Computed values

DFT-r2SCAN run on (110) Bi₂Ge₂O₇ surface in #12, terminated by O over O and Bi finished: outer atoms move out from slab middle (O) = -0.79 Å
DFT-r2SCAN run on (101) SrAg₂ surface in #74, terminated by 2 Ag over Sr finished: outer atoms move out from slab middle (Ag) = -0.06 Å
DFT-r2SCAN run on BaAl4S7 in Pmn21, (010) surface, ending in BaS3 over 2 Al finished: outer atoms move out from slab middle (S) = 0.09 Å, outer atoms move out from slab middle (Ba) = -0.88 Å
r2SCAN+rVV10 run on (110) BaGeSiS₄ surface in #11, terminated by S over S and BaGe finished: outer atoms move out from slab middle (S) = 0.06 Å
r2SCAN+rVV10 run on (010) TiTe₅ surface in #63, terminated by 2 Te over Te finished: outer atoms move out from slab middle (Te) = 0.01 Å
DFT-r2SCAN run on (101̄0) AlB2-type magnesium diboride surface in #191, terminated by half a layer of Mg over B finished: outer atoms move out from slab middle (Mg) = 0.05 Å
DFT-r2SCAN run on (110) Mg₂TaN₃ surface in #15, terminated by MgN over Mg finished: outer atoms move out from slab middle (N) = -0.04 Å, outer atoms move out from slab middle (Mg) = -0.19 Å
r2SCAN+rVV10 run on (001) chalcopyrite cadmium tin arsenide surface, terminated by half a layer of As over CdSn finished: outer atoms move out from slab middle (As) = 0.09 Å
r2SCAN+rVV10 run on (112̄0) CdInPSe surface in #160, terminated by CdInPSe over CdInPSe finished: outer atoms move out from slab middle (In) = -0.54 Å, outer atoms move out from slab middle (Se) = 0.27 Å, outer atoms move out from slab middle (Cd) = -0.39 Å, outer atoms move out from slab middle (P) = 0.20 Å
DFT-r2SCAN run on YRh3C in Pm-3m, (110) surface, ending in half a plane of Rh over YRhC finished: outer atoms move out from slab middle (Rh) = -0.22 Å
DFT-r2SCAN run on CaBiO(PO4) in P-1, (001) surface, ending in O over Bi finished: outer atoms move out from slab middle (O) = -0.08 Å
DFT-r2SCAN run on V2Te2O9 in Fdd2, (110) surface, ending in O over O, O, Te, VO, TeO, VO3 and 2 O finished: outer atoms move out from slab middle (O) = 0.09 Å
DFT-r2SCAN run on Ba2Si3O8 in P21/c, (001) surface, ending in O over Ba, 2 O, BaSi, O, 2 O, Si, 2 O, Si, Si, 2 O, Si, 2 O, O, BaSi and O finished: outer atoms move out from slab middle (O) = -0.10 Å
DFT-r2SCAN run on V4As3 in C2/m, (20-1) surface, ending in half a plane of V over VAs finished: outer atoms move out from slab middle (V) = -0.34 Å
r2SCAN+U run on Ba3Ta2VO9 in P-3m1, (01-12) surface, ending in half a plane of O over BaTaO finished: outer atoms move out from slab middle (O) = 0.40 Å
DFT-r2SCAN run on (201̄) Zr₅Mo surface in #12, terminated by half a layer of Zr over Zr and Zr finished: outer atoms move out from slab middle (Zr) = -0.32 Å